{"compound": "sulvanite-type Cu3VTe4", "space_group": "P-43m", "system": "I-for-Te substitution", "method": "r²SCAN+rVV10 with HSE06 band edges", "remark": "further charges may be stable", "no. of unpaired electrons for defect charge -1": 2}